First-principles data

Calculations on orthorhombic Tb2GaTe (space group Cmcm, no. 63) with r²SCAN yield a formation energy of the most stable exchange antisite pair of 0.85 eV.

Calculations on triclinic Sn2Ge2O7 (space group P-1, no. 2) with r²SCAN yield a mass per unit volume of 5.48 g/cm³, an energy relative to the most stable decomposition products of 88 meV per atom and an atomisation energy per atom of 4.78 eV/atom.

With LDA, we obtain for orthorhombic Ti3SnO (space group Cmcm, no. 63) a shear modulus G of 55 GPa and an elastic modulus (E) of 148 GPa.

Calculations on orthorhombic ZrTiPd (space group Amm2, no. 38) with r²SCAN yield a volume of 18 Å3/atom.